Computed values

Sr2Mg3Ir2 (space group C2/m, No. 12) by DFT-r2SCAN → volume-normalized absorption cross section of a small nanosphere in water (400–700 nm) 23 μm²/μm³, volume-normalized absorption cross section of a small nanosphere in water (700–1350 nm) 6.6 μm²/μm³
Sc4CSb2N (space group P-3m1, No. 164) by DFT-r2SCAN → volume-normalized absorption cross section of a small nanosphere in water (400–700 nm) 21 μm²/μm³, volume-normalized absorption cross section of a small nanosphere in water (700–1350 nm) 3.7 μm²/μm³
Rh4Sn3Bi (space group Pm, No. 6) by DFT-r2SCAN → volume-normalized absorption cross section of a small nanosphere in water (400–700 nm) 16 μm²/μm³, volume-normalized absorption cross section of a small nanosphere in water (700–1350 nm) 4.4 μm²/μm³
FePd6Ag (space group P4/mmm, No. 123) by DFT-r2SCAN → volume-normalized absorption cross section of a small nanosphere in water (400–700 nm) 15 μm²/μm³, volume-normalized absorption cross section of a small nanosphere in water (700–1350 nm) 3.5 μm²/μm³